DFT results

According to GFN1-xTB (tight binding), ordered Ge$_{0.25}$Si$_{0.75}$ in P-4m2 ((001) in-plane biaxial strain of -1.5%) has a V/N of 22.2 Å3/atom.